Computed values

In (I4/mmm)
functional: PBE
D_calc: 6.940 g/cm³
experiment: density 7.3 g/cm³ (face-centred tetragonal, 293 K)

monoclinic ordered Hf0.5Zr0.5N (C2/m, No. 12)
functional: PET-OMAD-S (machine-learned potential)
VRH shear modulus G: 117.7 GPa
Young's modulus E in the Hill approximation: 302.4 GPa
Poisson's ratio from the Hill-averaged bulk and shear moduli: 0.285
vL (polycrystal): 6.171 km/s
transverse acoustic velocity vT in polycrystalline form: 3.385 km/s
Debye temperature from elastic constants: 490.3 K

GaAlP2 (P-4m2), +3% uniaxial strain along [100]
functional: PBEsol
remark: doubtful
static dielectric constant ε0: 12

trigonal In6Ga6TeS2Se9 (P31m, No. 157), biaxially strained by +2.4% in the (0001) plane
functional: HSE06@PBE
calculated minimum direct band gap: 0.708 eV

tetragonal LaCd4 (I4/mmm, No. 139), applied [100]–[001] shear of +3.6%
functional: r2SCAN
D(E) averaged from about 0.2 eV below to about 0.2 eV above EF: 0.702 states/eV per atom
strain energy: 2.520 meV/atom
τ: 0.887 GPa

cubic Zn3Sb2 (Pn-3m, No. 224), under 4 GPa
functional: PBEsol
mean atomic volume: 23 Å³/atom

MnCoAs (P4/nmm)
functional: PBEsol
remark: doubtful
D(E) averaged from about 0.2 eV below to about 0.2 eV above EF: 0.342 states/eV per atom
spin polarization ratio near the Fermi energy: -22.85 %

orthorhombic Ti2GeO6 (C222, No. 21)
functional: LAK
calculated minimum direct band gap: 4.447 eV

CoPtNi2Al4 (I4/mmm)
functional: SevenNet-l3i5 (machine-learned potential)
formation enthalpy: -0.7 eV atom⁻¹

tetragonal LaYGa2S6 (P4/mmm, No. 123)
functional: TPSS
calculated E_gap: 0.0 eV

GeBi2Sb2Te7 (P3m1)
functional: rVV10
calculated E_gap: 0.3 eV

orthorhombic ordered AlSeCl0.5Br0.5 (Pmm2, No. 25), +2.4% (001) biaxial strain, out-of-plane dimension fixed
functional: GW (G0W0@PBE)
calculated E_gap: 2.7 eV

orthorhombic Al4P3N (Amm2, No. 38)
functional: LDA
wavenumber of the lowest-lying optical phonon at the Brillouin zone centre (negative if imaginary): 98.84 1/cm

VSnSe4 (P2/m), -4.5% uniaxial strain along [010]
functional: rVV10
a-axis length: 5.998 angstrom
unit-cell edge length b: 3.459 angstrom
length of lattice vector c: 6.891 angstrom
D_calc: 5.651 g/cm³
average distance from each atom to its closest neighbor: 2.574 angstrom
distance from vanadium to the closest atom in its first coordination shell: 2.530 angstrom

orthorhombic Li3AgAuCl5 (Imm2, No. 44)
functional: HSE06
calculated minimum direct band gap: 3.197 eV

rhombohedral Bi2Te3 (R-3m, No. 166), biaxially strained by -1% in the (0001) plane
functional: PBE+D3(BJ)
electron band mass: 0.09 m_e
experiment: unstrained Bi2Te3 (tetradymite, R-3m): electron mass 0.58 m_e (density-of-states)

orthorhombic NbMo (Cmmm, No. 65)
functional: PBEsol
incompressibility: 235 GPa

tetragonal KLiTe (P4/nmm, No. 129), biaxially strained by -2% in the (001) plane
functional: LDA
calculated minimum direct band gap: 2.207 eV

orthorhombic HfGeO4 (Cmmm, No. 65), [010] axis strained uniaxially by -0.75%
functional: HSE06@PBE
calculated E_gap: 3.2 eV

hexagonal LaZnTl (P63/mmc, No. 194)
functional: r2SCAN+D3(BJ)-ATM
D(E) averaged from about 0.2 eV below to about 0.2 eV above EF: 0.476 states/eV per atom

MgCd2STe2 (Imm2), +3% biaxial strain in the (100) plane
functional: PBE
mean atomic volume: 33 Å³/atom

orthorhombic ordered In0.5Ga0.5P0.5As0.5 (Pmm2, No. 25), +1.5% (001) biaxial strain, out-of-plane dimension fixed
functional: PBE
strain energy: 4.200 meV/atom
mean biaxial stress (tension positive): 1.810 GPa

tetragonal MnGe4Se2Te3 (I4mm, No. 107), [001] axis strained uniaxially by -1%
functional: PBE
a-axis length: 4.133 angstrom
length of lattice vector c: 29.14 angstrom
D_calc: 5.915 g/cm³
average distance from each atom to its closest neighbor: 2.793 angstrom
distance from germanium to the closest atom in its first coordination shell: 2.649 angstrom
maximum distance from Ge to its first-shell neighbors: 3.162 angstrom

tetragonal perovskite BaTiO3
functional: LDA+U
calculated minimum direct band gap: 2.430 eV
experiment: smallest direct gap 3.13 eV (tetragonal, single crystal, 298 K, from k^2 extrapolation, optical absorption edge)